Computed values

formula  case  functional  remark  result
outward hydrogen transport at the MoSi2(112) surface (tetragonal phase, Si termination)  H coverage 1.2 nm⁻², lowest-energy subsurface site (depth ≤ 2.15 Å) → lowest-energy adsorption site, no tunneling correction  rev-vdW-DF2 + harmonic transition-state theory  not checked against measurements  decadic logarithm of the 200 °C rate coefficient in s⁻¹ 8.3; decadic logarithm of the 300 °C rate coefficient in s⁻¹ 9.2; decadic logarithm of the 400 °C rate coefficient in s⁻¹ 9.8
amorphous HfSiO4  reaction Si-O + H2O → Si-OH + H-O of one molecule with one Si-O bond, at one 1.68 Å bond picked for a low product, with the attacked Si bonded to 4 O, and the leaving O to 2 Si at an angle of 130° to the bond  transition-state theory on r2SCAN+rVV10  not checked against measurements; a learned potential made the glass; other bonds change too; may be several orders of magnitude too high; the search is unsure in glasses with a metal; includes the molecule's move from another atom, where it may react more easily; no tunnelling or back reaction  log₁₀ k (k in s⁻¹, from the reactant complex, 25 °C) -38.8
the gas-phase reaction Mo(CH2CHCH2)4 → Mo(CH2CHCH2)2 + CH2CHCH2CH2CHCH2  -  transition-state theory on PBE0-D3(BJ) with Lindemann falloff  the same calculation in ωB97M-V missed its lab check on main-group rates; the saddle lies below the separated products; a ground state's spin is unsure; the products need a change of spin  log10 of the pressure-dependent rate constant in s⁻¹ at 300 °C and 100 Pa of N2 2.0
gas-phase reaction Al(CH3CH(CH2)CH3)2(CH3) → Al(CH3CH(CH2)CH3)(CH3)2 + CH3CHCH2  -  transition-state theory on PBE0-D3(BJ) with Lindemann falloff  the same calculation in ωB97M-V missed its lab check on main-group rates  log10 of the pressure-dependent rate constant in s⁻¹ at 300 °C and 100 Pa of N2 -0.6
O diffusion into the Al/Sc-terminated Al3Sc(111) surface  O coverage 10.3 nm⁻² (9 per cell), least strongly bound atom, lowest-energy adsorption site → lowest-energy subsurface site (depth ≤ 2.15 Å), others stay on the surface  rev-vdW-DF2 + harmonic transition-state theory  not checked against measurements; the layer reconstructs the surface, and other reconstructions may be lower  decadic logarithm of the 200 °C rate coefficient in s⁻¹ -2.5; decadic logarithm of the 300 °C rate coefficient in s⁻¹ 0.2; decadic logarithm of the 400 °C rate coefficient in s⁻¹ 2.1
C penetration into W(110)  from the most stable adsorbed state of C to its most stable absorbed state at depth ≤ 2.15 Å, at 1.8 atoms/nm²  r2SCAN+rVV10 + harmonic transition-state theory on rescaled rev-vdW-DF2 geometries and vibrations  -  decadic logarithm of the 200 °C rate coefficient in s⁻¹ -13.8; decadic logarithm of the 300 °C rate coefficient in s⁻¹ -9.1; decadic logarithm of the 400 °C rate coefficient in s⁻¹ -5.9
gas-phase reaction AlH(CH3)2 → Al(CH3) + CH4  -  transition-state theory on r2SCAN-D4//PBE0-D3(BJ) with Lindemann falloff  the same calculation in ωB97M-V missed its lab check on main-group rates  log10 of the pressure-dependent rate constant in s⁻¹ at 300 °C and 100 Pa of N2 -13.2
outward sulfur transport at the (111)-oriented rhodium surface  1.8 at./nm² of S, subsurface-to-surface migration between the most stable sites, starting depth up to 2.15 Å  RPBE + harmonic transition-state theory on rescaled rev-vdW-DF2 geometries and vibrations  not checked against measurements; a host atom moved far off its site; the saddle leads to a state with a displaced host atom  decadic logarithm of the 200 °C rate coefficient in s⁻¹ 11.4; decadic logarithm of the 300 °C rate coefficient in s⁻¹ 11.7; decadic logarithm of the 400 °C rate coefficient in s⁻¹ 11.8
hydrogenated amorphous silicon carbonitride (SiCN:H) with 39% H (modelled as Si36N22C28H54)  reaction Si-CH3 + HCl → Si-Cl + CH4 of one molecule with one Si-CH3 bond, at one 1.87 Å bond picked for a low transition state and for a low product, with the attacked Si bonded to 2 N and 2 C, and the leaving C to 3 H and 1 Si at angles of 110°, 111° and 113° to the bond  transition-state theory on r2SCAN+rVV10  not checked against measurements; the glass is a bond-switching model; may be several orders of magnitude too high; the highest of 2 saddles; no tunnelling or back reaction  log₁₀ k (k in s⁻¹, from the reactant complex, 25 °C) 1.5; log10 of the rate in s⁻¹, normalized per bond, at the equilibrium gas loading for 1 bar and 25 °C -7.4
Cl ingress at the Si-terminated (111) face of NiSi2  2.0 Cl atoms/nm², from the lowest-energy site within 2.58 Å below the surface to the lowest-energy site at a depth of 2.58–5.16 Å  r2SCAN+rVV10 + harmonic transition-state theory on rescaled rev-vdW-DF2 geometries and vibrations  not checked against measurements; a host atom moved far off its site; metastable, as a structure with a displaced host atom lies over 1 eV lower; a whole plane shifted sideways, so it may depend on the slab's size  decadic logarithm of the 200 °C rate coefficient in s⁻¹ -0.9; decadic logarithm of the 300 °C rate coefficient in s⁻¹ 1.5; decadic logarithm of the 400 °C rate coefficient in s⁻¹ 3.2
gas-phase reaction SiI3N(C(CH3)(NCH3))(CH3) → CH3NC(CH3)NCH2 + SiHI3  -  transition-state theory on PBE0-D3(BJ) with Lindemann falloff  the same calculation in ωB97M-V missed its lab check on main-group rates  log10 of the pressure-dependent rate constant in s⁻¹ at 300 °C and 100 Pa of N2 -8.6
amorphous hydrogenated silicon carbonitride (a-SiCN:H) containing 21 at.% hydrogen (Si46N32C26H28 model)  reaction Si-C + HF → Si-F + H-C of one molecule with one Si-C bond, one site picked for a low-lying product, d(Si–C) = 1.91 Å, attacked Si bound to 2 N + 2 C, leaving C to 1 H + 3 Si, ∠Si–C–X = 84°, 114°, 122°  transition-state theory on r2SCAN+rVV10  not checked against measurements; the glass is a bond-switching model; this glass's gap and easiest reactions may be those of defects; no tunnelling or back reaction  log₁₀ k (k in s⁻¹, from the reactant complex, 400 °C) 3.2; log10 of the rate in s⁻¹, normalized per bond, at the equilibrium gas loading for 1 bar and 400 °C 1.0; log₁₀ k (k in s⁻¹, from the reactant complex, 900 °C) 7.3; log10 of the rate in s⁻¹, normalized per bond, at the equilibrium gas loading for 1 bar and 900 °C 3.0
amorphous phase of Zn2SiO4  reaction Si-O + HF → Si-F + H-O of one molecule with one Si-O bond, for one 1.6 Å Si–O bond chosen for a low-energy transition state, attacked Si bonded to 4 O, leaving O bonded to 1 Si and 1 Zn with a bond angle of 109°  transition-state theory on r2SCAN+rVV10  not checked against measurements; a learned potential made the glass; other bonds change too; may be several orders of magnitude too high; the search is unsure in glasses with a metal; the molecule is no longer intact at the start; rough, as the saddle's unstable mode wasn't resolved; a higher saddle may lie on the way; no tunnelling or back reaction  log₁₀ k (k in s⁻¹, from the reactant complex, 25 °C) 1.9
SiCO glass without hydrogen (carbon content 9 at.%, represented by Si42C10O64)  reaction Si-O + H2O → Si-OH + H-O of one molecule with one Si-O bond, at a typical Si–O–Si linkage of 139°, breaking bond 1.63 Å, target Si bonded to 3 O and 1 C, leaving O to 2 Si  transition-state theory on r2SCAN+rVV10  not checked against measurements; the glass is a bond-switching model; other bonds change too; may be several orders of magnitude too high; the highest of 3 saddles; includes the molecule's move from another atom, where it may react more easily; rough, as the saddle's unstable mode wasn't resolved; no tunnelling or back reaction  log₁₀ k (k in s⁻¹, from the reactant complex, 25 °C) -11.6
the gas-phase reaction Al(CH3CH(CH2)CH3)2(hfac) → AlH(CH3CH(CH2)CH3)(hfac) + CH3C(CH2)CH3  hfac: hexafluoroacetylacetonate  transition-state theory on ωB97M-V//PBE0-D3(BJ) with Lindemann falloff  this method missed its lab check on main-group rates  log10 of the pressure-dependent rate constant in s⁻¹ at 300 °C and 100 Pa of N2 -4.4
carbon-bridged OSG (SiCOH) with bridging CH2:O = 1:3 (model Si32C16O48H32)  reaction Si-C + HF → Si-F + H-C of one molecule with one Si-C bond, single typical site: bond length 1.86 Å, Si under attack with 2 O and 2 C neighbors, departing C with 2 H and 2 Si neighbors and angles to the bond of 108°, 110° and 118°  transition-state theory on r2SCAN+rVV10  not checked against measurements; the glass is a bond-switching model; may be several orders of magnitude too high; no tunnelling or back reaction  log₁₀ k (k in s⁻¹, from the reactant complex, 25 °C) -20.7; log10 of the rate in s⁻¹, normalized per bond, at the equilibrium gas loading for 1 bar and 25 °C -20.8
gas-phase reaction AlH2I → AlI + H2  -  transition-state theory on ωB97M-V//PBE0-D3(BJ) with Lindemann falloff  this method missed its lab check on main-group rates; the program warned about an electronic state  log10 of the pressure-dependent rate constant in s⁻¹ at 300 °C and 100 Pa of N2 -15.8
gas-phase reaction HMe-amd → CH3NC(CH3)NCH2 + H2  HMe-amd: N,N'-dimethylacetamidine  transition-state theory on PBE0-D3(BJ) with Lindemann falloff  the same calculation in ωB97M-V missed its lab check on main-group rates  log10 of the pressure-dependent rate constant in s⁻¹ at 300 °C and 100 Pa of N2 -15.9
gas-phase reaction vtms → SiH(CH3)3 + C2H2  vtms: vinyltrimethylsilane, SiC5H12  transition-state theory on r2SCAN-D4//PBE0-D3(BJ) with Lindemann falloff  the same calculation in ωB97M-V missed its lab check on main-group rates  log10 of the pressure-dependent rate constant in s⁻¹ at 300 °C and 100 Pa of N2 -19.1
amorphous phase of GeS2  reaction Ge-S + H2O → Ge-OH + H-S of one molecule with one Ge-S bond, one bond chosen as representative, 2.22 Å long, coordination 4 S at the attacked Ge and 2 Ge at the leaving S, angle at that S 100°  transition-state theory on r2SCAN+rVV10  not checked against measurements; a learned potential made the glass; may be several orders of magnitude too high; rough, as the saddle's unstable mode wasn't resolved; a higher saddle may lie on the way; no tunnelling or back reaction  log₁₀ k (k in s⁻¹, from the reactant complex, 25 °C) -4.1; log10 of the rate in s⁻¹, normalized per bond, at the equilibrium gas loading for 1 bar and 25 °C -7.5
the gas-phase reaction Al(CH2CHCH2)(CH3)2 → Al(CH2CHCH)(CH3) + CH4  -  transition-state theory on ωB97M-V//PBE0-D3(BJ) with Lindemann falloff  this method missed its lab check on main-group rates  log10 of the pressure-dependent rate constant in s⁻¹ at 300 °C and 100 Pa of N2 -6.5
organosilicate glass (SiCOH) with two methyl groups to three Si (modelled as Si27C18O45H54)  reaction Si-CH3 + HF → Si-F + CH4 of one molecule with one Si-CH3 bond, at one 1.83 Å bond picked for a low transition state, with the attacked Si bonded to 3 O and 1 C, and the leaving C to 3 H and 1 Si at angles of 110°, 111° and 113° to the bond  transition-state theory on r2SCAN+rVV10  not checked against measurements; the glass is a bond-switching model; may be several orders of magnitude too high; no tunnelling or back reaction  log₁₀ k (k in s⁻¹, from the reactant complex, 25 °C) -15.1; log10 of the rate in s⁻¹, normalized per bond, at the equilibrium gas loading for 1 bar and 25 °C -15.2
amorphous LaAlO3  reaction La-O + NH3 → La-NH2 + H-O of one molecule with one La-O bond, at one 2.79 Å bond picked for a low transition state, with the attacked La bonded to 6 O, and the leaving O to 4 La at angles of 87°, 127° and 130° to the bond  transition-state theory on r2SCAN+rVV10  not checked against measurements; a learned potential made the glass; other bonds change too; may be several orders of magnitude too high; the search is unsure in glasses with a metal; the attacked bond doesn't fully break; no tunnelling or back reaction  log₁₀ k (k in s⁻¹, from the reactant complex, 25 °C) 7.9; log10 of the rate in s⁻¹, normalized per bond, at the equilibrium gas loading for 1 bar and 25 °C 7.9
inward diffusion of H at the Al/Rh-terminated RhAl(110) surface  1.3 H atoms/nm², from its most stable site up to 2.15 Å deep to that 2.15 to 4.3 Å deep, no tunneling  RPBE + harmonic transition-state theory on rescaled rev-vdW-DF2 geometries and vibrations  not checked against measurements  decadic logarithm of the 200 °C rate coefficient in s⁻¹ 7.1; decadic logarithm of the 300 °C rate coefficient in s⁻¹ 8.1; decadic logarithm of the 400 °C rate coefficient in s⁻¹ 8.9
N penetration into Cu(100)  1.7 N atoms/nm², from the lowest-energy site within 2.15 Å below the surface to the lowest-energy site at a depth of 2.15–4.3 Å  RPBE + harmonic transition-state theory on rescaled rev-vdW-DF2 geometries and vibrations  -  decadic logarithm of the 200 °C rate coefficient in s⁻¹ 8.1; decadic logarithm of the 300 °C rate coefficient in s⁻¹ 9.0; decadic logarithm of the 400 °C rate coefficient in s⁻¹ 9.6
Si22C22O33H66 model of organosilicate glass (SiCOH) with a methyl-to-silicon ratio of 1  reaction Si-CH3 + H2 → Si-H + CH4 of one molecule with one Si-CH3 bond, single typical site: bond length 1.85 Å, Si under attack with 3 O and 1 C neighbors, departing C with 3 H and 1 Si neighbors and angles to the bond of 110°, 111° and 112°  transition-state theory on r2SCAN+rVV10  not checked against measurements; the glass is a bond-switching model; other bonds change too; may be several orders of magnitude too high; no tunnelling or back reaction  log₁₀ k (k in s⁻¹, from the reactant complex, 25 °C) -40.5; log10 of the rate in s⁻¹, normalized per bond, at the equilibrium gas loading for 1 bar and 25 °C -46.1
amorphous MgSiO3  reaction Mg-O + H2O → Mg-OH + H-O of one molecule with one Mg-O bond, at one 1.91 Å bond picked for a low transition state, with the attacked Mg bonded to 5 O, and the leaving O to 1 Si and 2 Mg at angles of 88° and 170° to the bond  transition-state theory on r2SCAN+rVV10  not checked against measurements; a learned potential made the glass; other bonds change too; the search is unsure in glasses with a metal; includes the molecule's move from another atom, where it may react more easily; the attacked bond doesn't fully break; no tunnelling or back reaction  log₁₀ k (k in s⁻¹, from the reactant complex, 400 °C) 9.0; log₁₀ k (k in s⁻¹, from the reactant complex, 900 °C) 10.8
F migration toward the Si-terminated (111) face of CoSi2 from below  F coverage 4.0 nm⁻² (2 per cell), least strongly bound atom, lowest-energy site at depth 2.58–5.16 Å → lowest-energy subsurface site at depth ≤ 2.58 Å, others stay on the surface  r2SCAN+rVV10 + harmonic transition-state theory on rescaled rev-vdW-DF2 geometries and vibrations  not checked against measurements; the thin clean slab is slightly more stable with its upper planes slid; a whole plane shifted sideways, so it may depend on the slab's size; the saddle leads to a state with a displaced host atom  decadic logarithm of the 200 °C rate coefficient in s⁻¹ 9.1; decadic logarithm of the 300 °C rate coefficient in s⁻¹ 9.7; decadic logarithm of the 400 °C rate coefficient in s⁻¹ 10.2
inward diffusion of H at the Al-terminated Al3Ta(110) surface  the most weakly bound atom of an adsorbed layer of 10.0 H atoms/nm² (7 per cell), with the others left on the surface, from its most stable site on the surface to that up to 2.15 Å deep, no tunneling  rev-vdW-DF2 + harmonic transition-state theory  not checked against measurements  decadic logarithm of the 200 °C rate coefficient in s⁻¹ 3.7; decadic logarithm of the 300 °C rate coefficient in s⁻¹ 5.4; decadic logarithm of the 400 °C rate coefficient in s⁻¹ 6.5
gas-phase reaction Si(CH3)3(OC(CF3)(CHC(CF3)(O))) → Si(CH2)(CH3)(OC(CF3)(CHC(CF3)(O))) + CH4  -  transition-state theory on r2SCAN-D4//PBE0-D3(BJ) with Lindemann falloff  the same calculation in ωB97M-V missed its lab check on main-group rates  log10 of the pressure-dependent rate constant in s⁻¹ at 300 °C and 100 Pa of N2 -17.1
gas-phase reaction Hf(N(CH3)2)4 → HfH(N(CH3)2)3 + CH3NCH2  -  transition-state theory on ωB97M-V//PBE0-D3(BJ) with Lindemann falloff  this method missed its lab check on main-group rates; the saddle lies below the separated products  log10 of the pressure-dependent rate constant in s⁻¹ at 300 °C and 100 Pa of N2 -3.0
N penetration into Ta(110)  1.6 N atoms/nm², from the lowest-energy site within 2.15 Å below the surface to the lowest-energy site at a depth of 2.15–4.3 Å  rev-vdW-DF2 + harmonic transition-state theory  -  decadic logarithm of the 200 °C rate coefficient in s⁻¹ -3.6; decadic logarithm of the 300 °C rate coefficient in s⁻¹ -0.7; decadic logarithm of the 400 °C rate coefficient in s⁻¹ 1.4